Simulation summary

Crystal & Space group & Theory & Net moment [μB/atom] \\
\hline
HfSc$_2$N & Immm, #71 & r2SCAN+rVV10 & 0.00 \\
Lu$_{12}$Y$_{11}$NbO$_{48}$ & P1, #1 & r²SCAN & 0.00 \\
NbZrAs & Pnma, #62 & r²SCAN & 0.00 \\
MgK$_4$F$_6$ & R-3c, #167 & r2SCAN+rVV10 & 0.00 \\